Computed values

compound  symmetry  system  method  remark  result
ThSe2Cl2  C2/m  sheet, 2 layers  r2SCAN+D3(BJ)  -  computed direct band gap 1.834 eV
(1 0 0) tetragonal BaCuCrAs₂ surface  I4̄m2  8.1-Å-thick slab  WC  -  computed band-gap energy 0.00 eV
orthorhombic Fe₃O₄  Amm2  lead incorporated on the iron sublattice (Pb_{Fe}) (site 2 of 2), on 1 of 18 sublattice sites  BEEF-vdW  -  density of states within about 0.4 eV of the Fermi energy 0.459 states/eV per atom; degree of spin polarisation around EF -11.48 %; cell spin magnetic moment 5.185 μ_B; maximum local spin moment 3.692 μ_B
NbSe2  P63/mmc  Pt substituting for Nb (site 2 of 2), 1 in 16  rVV10  -  density of states within about 0.4 eV of the Fermi energy 0.557 states/eV per atom
MgLaNi2As2  P-3m1  (10-10) surface, 10.7 Å film  PBEsol  -  surface energy 1.53 J m⁻²
L12 TaRh₃  -  palladium incorporated on the tantalum sublattice (Pd_{Ta}), on 1 of 8 sublattice sites  PBEsol  -  substitutional energy 3.35 eV
(1 1 0) tetragonal VPdAu surface  I4mm  3.9-Å-thick slab  HSEsol  -  density of states within about 0.2 eV of the Fermi energy 0.351 states/eV per atom; degree of spin polarisation around EF 23.17 %
In₂TeSe  -  neutral indium vacancy (V_{In}) (next to 1 In and 3 Te) in a sheet, 36-site supercell  TM  doubtful  WF 5.68 eV
(1 1 0) tetragonal Ta₃Ru₄Al surface  P4/mmm  10.8-Å-thick slab  HSE06  -  WF 4.69 eV
hexagonal Hf₄AuZnC₂  P6̄m2  neutral zinc antisite on the hafnium site (Zn_{Hf}) (site 1 of 2), 32-site supercell, all Δμ = 0 relative to the elemental phases  r2SCAN  -  ΔEf 2.92 eV
Ca3ZrPd4  P4/mmm  -  MACE-MPA-0 (machine-learned potential)  without LO-TO splitting  highest-frequency Γ mode without LO–TO splitting 193 1/cm
(1 1 0) orthorhombic Rb₂Ni₃S₄ surface  Fmmm  5.0-Å-thick slab  PBEsol  -  surface energy 0.81 J m⁻²
(1 1 0) tetragonal Fe₃RhCo₂ surface  P4/mmm  8.1-Å-thick slab  r2SCAN  -  WF 4.87 eV
orthorhombic Fe₃Ge  Cmcm  -  PBEsol+DMFT  -  largest local d moment surviving at long times in the paramagnet 1.385 μ_B; max. d-shell μ_inst 2.138 μ_B; effective mass enhancement 3.430
monoclinic Mg₃Hf₂TaN₆  C2/m  neutral magnesium vacancy (V_{Mg}) (site 1 of 2), 36-site supercell  HSE06  -  density of states within about 0.4 eV of the Fermi energy 0.089 states/eV per atom
rhombohedral SrPtF₆  R3̄m  -  HSE06  -  average volume per atom 13.6 Å³ per atom
tetragonal Ti₂Ir₆B  P4/mmm  ruthenium incorporated on the iridium sublattice (Ru_{Ir}) (13-fold site), on 1 of 24 sublattice sites  PBEsol  -  substitutional energy 0.21 eV
BaCa2Mg2In2  R-3m  (11-20) surface, 10.2 Å film  r2SCAN  -  WF 3.27 eV
Mg3Y3Au2Al  P31m  Pb substituting for Mg, 1 in 9  HSE06  -  density of states within about 0.4 eV of the Fermi energy 0.374 states/eV per atom
cubic TiOsRuSi  F4̄3m  -  PBEsol  -  compression modulus 282 GPa
orthorhombic Rh₃Zn₂Al  Cmmm  -  HSE06  -  density of states within about 0.4 eV of the Fermi energy 0.267 states/eV per atom
tetragonal MgCoPd₆  P4/mmm  platinum incorporated on the palladium sublattice (Pt_{Pd}) (next to 4 Mg and 8 Pd), on 1 of 24 sublattice sites  r2SCAN  -  density of states within about 0.4 eV of the Fermi energy 0.855 states/eV per atom; degree of spin polarisation around EF -25.79 %; cell spin magnetic moment 13.55 μ_B; maximum local spin moment 2.240 μ_B
orthorhombic Hf₆Ta₄Ga₅Ge  Amm2  dopants on mutually distant sites  N12  doubtful: it includes the strain energy of another functional's geometry  pair binding energy (negative = bound) 0.007 eV
PbZrO3  Imma  Y substituting for Zr, 1 in 6  PET-OMAD-S (machine-learned potential)  -  substitutional energy 1.51 eV